First-principles data

fourth transition state in the aqueous cleavage of the Hf-O bond of Hf(OSiH3)2(OH)-OSiH3 (a cluster model of a silicate of Hf) by HF2⁻, 3 further explicit waters, etchant at 1 mol/L, a path on which the metal first binds the new group; at this point: Hf-O breaks by B3LYP-D4/C-PCM => Hf–O_LG distance (LG: leaving group) 3.300 Å, abs(ν<sub>imag</sub>) 81 cm⁻¹
third transition state in the aqueous cleavage of the Hf-O bond of Hf(OH)3-OAl(OH)2(H2O) (a cluster model of doped or mixed HfO2) by HF2⁻, 3 further explicit waters, etchant at 1 mol/L, a path on which the metal first binds the new group; at this point: Hf-O breaks by B3LYP-D4/C-PCM => Hf–O_LG distance (LG: leaving group) 2.901 Å, abs(ν<sub>imag</sub>) 106 cm⁻¹
ligand-exchange pathway from Hf(CH<sub>3</sub>O)(CH<sub>3</sub>)<sub>3</sub> + Al(CH<sub>3</sub>)<sub>3</sub> to Hf(CH<sub>3</sub>)<sub>4</sub> + Al(CH<sub>3</sub>O)(CH<sub>3</sub>)<sub>2</sub> in the gas phase by ωB97X-D3(BJ) => d(Hf-O) for the reacting bond of reactant 1 1.91 Å, Hf-O Mayer BO (reacting bond, reactant 1) 1.06, Hirshfeld charge of Hf in the first reactant 0.80 e, second reactant's reacting Al–C bond length 1.96 Å, BO_Mayer(Al–C) of the reacting bond in reactant 2 1.05, Hirshfeld charge of the aluminum atom in the second reactant 0.59 e